crystal & symmetry & system & theory & computed band-gap energy [eV] \\
\hline
B2 AlPd & Pm$\bar{3}$m & (001) plane strained biaxially by +2.4%, remaining dimensions unchanged & DFT-r2SCAN & 0.00 \\
BaSrFe2S6 & Fm-3m & - & DFT-HSE06 & 0.00 \\
TiRu5 & Cmmm & - & DFT-HSE06 & 0.00 \\
B$_2$LaNi$_2$ & C2/c & - & DFT-HSE06 & 0.00 \\
RuSn$_2$ & I4/mcm & +1.6% (100) biaxial strain & DFT-HSE06 & 0.00 \\
K$_2$LiNaSe$_4$Zn$_2$ & C222 & - & DFT-HSE06 & 2.51 \\
GaLaSnY & Amm2 & - & DFT (LDA) & 0.00 \\
In$_2$SY$_2$ & R$\bar{3}$m & (0001) plane strained biaxially by +2%, remaining dimensions unchanged & HSE12s+SOC & 0.00 \\
NaCeSe2 & R-3m & - & DFT-HSE06 & 2.93 \\
AsSb$_3$Se$_3$Te$_3$ & Pm & - & BEEF-vdW & 0.31 \\
CdSn$_4$Te$_5$ & I4/m & - & HISS & 0.00 \\
Pb3Sn2S2Se3 & R3m & -1.5% biaxial strain in the (11-20) plane & DFT-HSE06 & 0.15 \\